{"compound": "(110) cubic InAs surface", "space_group": "F-43m, No. 216", "system": "10.9 Å film", "method": "PBE", "⟨dNN⟩ [angstrom]": 2.665, "distance between the top and bottom atomic planes of the slab [angstrom]": 9.252, "min. internuclear distance [angstrom]": 2.646}